formula, system, theory, result
[VO2F2]⁻ anion in water, "T-4 geometry, singlet spin state", B3LYP-D4/C-PCM with 12 explicit outer waters, V–F bond length (avg.) 1.796 angstrom; mean V–O(oxido) bond length 1.615 angstrom; number of H-bonds donated to outer-shell waters 0.00; total number of HBs accepted from the outer solvating waters 7
aqueous [VF7]²⁻, "pentagonal bipyramidal, singlet", B3LYP-D4/C-PCM with 12 explicit outer waters, V–F bond length (avg.) 1.865 angstrom; number of H-bonds donated to outer-shell waters 0.00; total number of HBs accepted from the outer solvating waters 6
[VOF4(H2O)]⁻ anion in water, "octahedral, spin multiplicity 1", B3LYP-D4/C-PCM with 12 explicit outer waters, V–F bond length (avg.) 1.832 angstrom; mean V–O(oxido) bond length 1.568 angstrom; d_avg(V–OH₂) 2.366 angstrom; number of H-bonds donated to outer-shell waters 2; total number of HBs accepted from the outer solvating waters 6
aqueous [VO3F]²⁻, "tetrahedral, singlet", B3LYP-D4/C-PCM with 12 explicit outer waters, V–F bond length (avg.) 1.833 angstrom; mean V–O(oxido) bond length 1.671 angstrom; number of H-bonds donated to outer-shell waters 0.00; total number of HBs accepted from the outer solvating waters 8